First-principles data

When W2NiB2 (Immm) (r2SCAN structure, axes a < b < c) is calculated with PBEsol, the product ρλ of resistivity and mean free path (constant mean free path, along a) is 17.4 ×10⁻¹⁶ Ω m², the product ρλ of resistivity and mean free path (constant mean free path, along b) is 16.7 ×10⁻¹⁶ Ω m², the product ρλ of resistivity and mean free path (constant mean free path, along c) is 17.7 ×10⁻¹⁶ Ω m² and the product ρλ of resistivity and mean free path (constant mean free path, from the conductivity's mean over directions) is 17.3 ×10⁻¹⁶ Ω m².

We ran PBEsol on L12 Zr3Al (DFT-r2SCAN optimised crystal structure) and found that its product ρλ of resistivity and mean free path (constant mean free path) is 14.7 ×10⁻¹⁶ Ω m².

When TaPd (P4/nmm) (r2SCAN structure) is calculated with HSE06, the product ρλ of resistivity and mean free path (constant mean free path, along a) is 10.4 ×10⁻¹⁶ Ω m², the product ρλ of resistivity and mean free path (constant mean free path, along c) is 25.7 ×10⁻¹⁶ Ω m² and the product ρλ of resistivity and mean free path (constant mean free path, from the conductivity's mean over directions) is 13.0 ×10⁻¹⁶ Ω m².

When the titanium indium carbide Ti2InC (P6_3/mmc) is calculated with TASK (remark: not checked against measurements), the product ρλ of resistivity and mean free path (constant mean free path, along a) is 14.5 ×10⁻¹⁶ Ω m², the product ρλ of resistivity and mean free path (constant mean free path, along c) is 76.9 ×10⁻¹⁶ Ω m² and the product ρλ of resistivity and mean free path (constant mean free path, averaged over directions) is 19.9 ×10⁻¹⁶ Ω m².

We ran LAK on the lutetium platinum germanide LuPtGe (Pnma) (after r2SCAN structural relaxation, unit cell with b < a < c) and found that its product ρλ of resistivity and mean free path (constant mean free path, along a) is 21.1 ×10⁻¹⁶ Ω m², its product ρλ of resistivity and mean free path (constant mean free path, along b) is 11.6 ×10⁻¹⁶ Ω m², its product ρλ of resistivity and mean free path (constant mean free path, along c) is 26.8 ×10⁻¹⁶ Ω m² and its product ρλ of resistivity and mean free path (constant mean free path, from the conductivity's mean over directions) is 17.5 ×10⁻¹⁶ Ω m².

We ran HSE06 on body-centered cubic niobium metal (DFT-r2SCAN optimised crystal structure) and found that its product ρλ of resistivity and mean free path (constant mean free path) is 4.04 ×10⁻¹⁶ Ω m².

When BaRu2Ge2 (Fddd) (r2SCAN structure, axes a < b < c) is calculated with LAK, the product ρλ of resistivity and mean free path (constant mean free path, along a) is 57.0 ×10⁻¹⁶ Ω m², the product ρλ of resistivity and mean free path (constant mean free path, along b) is 38.0 ×10⁻¹⁶ Ω m², the product ρλ of resistivity and mean free path (constant mean free path, along c) is 104 ×10⁻¹⁶ Ω m² and the product ρλ of resistivity and mean free path (constant mean free path, from the conductivity's mean over directions) is 56.0 ×10⁻¹⁶ Ω m².

We ran r²SCAN on Ti2AlC MAX phase (remark: not checked against measurements) and found that its product ρλ of resistivity and mean free path (constant mean free path, along a) is 12.4 ×10⁻¹⁶ Ω m², its product ρλ of resistivity and mean free path (constant mean free path, along c) is 51.4 ×10⁻¹⁶ Ω m² and its product ρλ of resistivity and mean free path (constant mean free path, averaged over directions) is 16.6 ×10⁻¹⁶ Ω m².

When NbNi3 (Pmmn) (r2SCAN structure, axes a < c < b) is calculated with r2SCAN + spin-orbit coupling, the product ρλ of resistivity and mean free path (constant mean free path, along a) is 12.1 ×10⁻¹⁶ Ω m², the product ρλ of resistivity and mean free path (constant mean free path, along b) is 10.6 ×10⁻¹⁶ Ω m², the product ρλ of resistivity and mean free path (constant mean free path, along c) is 23.4 ×10⁻¹⁶ Ω m² and the product ρλ of resistivity and mean free path (constant mean free path, from the conductivity's mean over directions) is 13.7 ×10⁻¹⁶ Ω m².

When Mo2BC (Cmcm) (r2SCAN structure, axes c < a < b) is calculated with PBEsol (remark: the lattice has imaginary phonons at 295 K in one or more functionals), the product ρλ of resistivity and mean free path (constant mean free path, along a) is 8.73 ×10⁻¹⁶ Ω m², the product ρλ of resistivity and mean free path (constant mean free path, along b) is 23.5 ×10⁻¹⁶ Ω m², the product ρλ of resistivity and mean free path (constant mean free path, along c) is 9.06 ×10⁻¹⁶ Ω m² and the product ρλ of resistivity and mean free path (constant mean free path, from the conductivity's mean over directions) is 11.2 ×10⁻¹⁶ Ω m².

When molybdenum borosilicide (T2) (DFT-r2SCAN optimised crystal structure) is calculated with r2SCAN + spin-orbit coupling, the product ρλ of resistivity and mean free path (constant mean free path, along a) is 11.6 ×10⁻¹⁶ Ω m², the product ρλ of resistivity and mean free path (constant mean free path, along c) is 8.88 ×10⁻¹⁶ Ω m² and the product ρλ of resistivity and mean free path (constant mean free path, from the conductivity's mean over directions) is 10.5 ×10⁻¹⁶ Ω m².

When the silver gold telluride AgAuTe4 (P2/c) (after r2SCAN structural relaxation, unit cell with b < a < c) is calculated with r2SCAN + spin-orbit coupling (remark: without dispersion, so weakly bound layers or chains may lie too far apart; its Fermi surface is small, so slight doping could change this greatly; it has a gap, or nearly one, in some functional, so may be no metal), the product ρλ of resistivity and mean free path (constant mean free path, from the conductivity's mean over directions) is 1090 ×10⁻¹⁶ Ω m².

When β-NbPt3 (crystal structure from r²SCAN, cell edges a, b, c in order of increasing length) is calculated with r²SCAN, the product ρλ of resistivity and mean free path (constant mean free path, from the conductivity's mean over directions) is 24.0 ×10⁻¹⁶ Ω m².

When Heusler Pd2ScAl is calculated with r²SCAN (remark: not checked against measurements; the lattice has imaginary phonons at 295 K in one or more functionals), the product ρλ of resistivity and mean free path (constant mean free path) is 9.62 ×10⁻¹⁶ Ω m².

We ran HSE06 on intermetallic LaPdCd2 (Cmcm) (crystal structure from r2SCAN, cell edges a, c, b in order of increasing length) and found that its product ρλ of resistivity and mean free path (constant mean free path, along a) is 14.1 ×10⁻¹⁶ Ω m², its product ρλ of resistivity and mean free path (constant mean free path, along b) is 42.4 ×10⁻¹⁶ Ω m², its product ρλ of resistivity and mean free path (constant mean free path, along c) is 25.1 ×10⁻¹⁶ Ω m² and its product ρλ of resistivity and mean free path (constant mean free path, from the conductivity's mean over directions) is 22.4 ×10⁻¹⁶ Ω m².

When La4B4Cl5 (C2/m) (r2SCAN-relaxed structure, b < c < a) is calculated with r2SCAN + spin-orbit coupling, the product ρλ of resistivity and mean free path (constant mean free path, from the conductivity's mean over directions) is 99.8 ×10⁻¹⁶ Ω m².

We ran r2SCAN + spin-orbit coupling on intermetallic SrCu2Ga (R-3m) (remark: not checked against measurements) and found that its product ρλ of resistivity and mean free path (constant mean free path, along a) is 8.98 ×10⁻¹⁶ Ω m², its product ρλ of resistivity and mean free path (constant mean free path, along c) is 48.3 ×10⁻¹⁶ Ω m² and its product ρλ of resistivity and mean free path (constant mean free path, averaged over directions) is 12.3 ×10⁻¹⁶ Ω m².

We ran HSE06 on SrHg (Pm-3m) (r2SCAN structure) and found that its product ρλ of resistivity and mean free path (constant mean free path) is 13.5 ×10⁻¹⁶ Ω m².

When La4C2Cl5 (Immm) (crystal structure from r²SCAN, cell edges a, b, c in order of increasing length) is calculated with LAK (remark: without dispersion, so weakly bound layers or chains may lie too far apart), the product ρλ of resistivity and mean free path (constant mean free path, along a) is 24.4 ×10⁻¹⁶ Ω m², the product ρλ of resistivity and mean free path (constant mean free path, along b) is 235 ×10⁻¹⁶ Ω m², the product ρλ of resistivity and mean free path (constant mean free path, along c) is 3900 ×10⁻¹⁶ Ω m² and the product ρλ of resistivity and mean free path (constant mean free path, from the conductivity's mean over directions) is 65.9 ×10⁻¹⁶ Ω m².

When intermetallic Al5W (P6_322) is calculated with RPBE (remark: not checked against measurements), the product ρλ of resistivity and mean free path (constant mean free path, along a) is 23.2 ×10⁻¹⁶ Ω m², the product ρλ of resistivity and mean free path (constant mean free path, along c) is 31.4 ×10⁻¹⁶ Ω m² and the product ρλ of resistivity and mean free path (constant mean free path, averaged over directions) is 25.4 ×10⁻¹⁶ Ω m².

We ran PBEsol on the yttrium rhodium silicide YRh2Si2 (I4/mmm) (DFT-r2SCAN optimised crystal structure) and found that its product ρλ of resistivity and mean free path (constant mean free path, along a) is 18.6 ×10⁻¹⁶ Ω m², its product ρλ of resistivity and mean free path (constant mean free path, along c) is 11.1 ×10⁻¹⁶ Ω m² and its product ρλ of resistivity and mean free path (constant mean free path, from the conductivity's mean over directions) is 15.2 ×10⁻¹⁶ Ω m².

When Lu3Os (Pnma) (r2SCAN structure, axes c < a < b) is calculated with r²SCAN, the product ρλ of resistivity and mean free path (constant mean free path, along a) is 38.2 ×10⁻¹⁶ Ω m², the product ρλ of resistivity and mean free path (constant mean free path, along b) is 29.3 ×10⁻¹⁶ Ω m², the product ρλ of resistivity and mean free path (constant mean free path, along c) is 34.5 ×10⁻¹⁶ Ω m² and the product ρλ of resistivity and mean free path (constant mean free path, from the conductivity's mean over directions) is 33.6 ×10⁻¹⁶ Ω m².

When Lu5Si3C (P6_3/mcm) (DFT-r2SCAN optimised crystal structure) is calculated with HSE06, the product ρλ of resistivity and mean free path (constant mean free path, along a) is 53.7 ×10⁻¹⁶ Ω m², the product ρλ of resistivity and mean free path (constant mean free path, along c) is 14.9 ×10⁻¹⁶ Ω m² and the product ρλ of resistivity and mean free path (constant mean free path, from the conductivity's mean over directions) is 28.8 ×10⁻¹⁶ Ω m².

When CrB4 (chromium tetraboride) (Pnnm) (r²SCAN meta-GGA geometry, axes labelled b, a, c from longest to shortest) is calculated with HSE06, the product ρλ of resistivity and mean free path (constant mean free path, along a) is 51.2 ×10⁻¹⁶ Ω m², the product ρλ of resistivity and mean free path (constant mean free path, along b) is 58.9 ×10⁻¹⁶ Ω m², the product ρλ of resistivity and mean free path (constant mean free path, along c) is 227 ×10⁻¹⁶ Ω m² and the product ρλ of resistivity and mean free path (constant mean free path, from the conductivity's mean over directions) is 73.3 ×10⁻¹⁶ Ω m².